HSE run on BaSn2Te3 (P-3m1), P3m1 atomic arrangement with 33% mixed pairs finished: energy relative to the P-3m1 order with 33% unlike pairs = -1.744 meV/atom
HSE run on Sn3SeTe2 (P-3m1), P-3m1 order with 17% unlike pairs (remark: doubtful: it includes the strain energy of another functional's geometry) finished: energy relative to the P-3m1 order with 33% unlike pairs = -0.197 meV/atom
DFT-LDA run on Sr2MgTe3 (P-3m1), P-3m1 atomic arrangement with 17% mixed pairs (remark: doubtful: it includes the strain energy of another functional's geometry) finished: energy relative to the P-3m1 order with 33% unlike pairs = 3.955 meV/atom